Simulation summary

compound, symmetry, theory, remark, mixing energy relative to GaAs and GaSb in the P42/mnm structure [meV/atom]
Ga4SbAs3, Amm2, PBEsol+D3(BJ), doubtful: it includes the strain energy of another functional's geometry, 21.45